First-principles data

Fe2AgS3 in Cmce, Cd substituting for Ag, 1 in 4; r²SCAN; density of states within about 0.4 eV of the Fermi energy 0.693 states/eV per atom
Hf2TaSSe5, neutral S-on-Se antisite (site 2 of 5) in a sheet, 27-atom cell; DFT-LDA (remark: doubtful); density of states within about 0.4 eV of the Fermi energy 0.394 states/eV per atom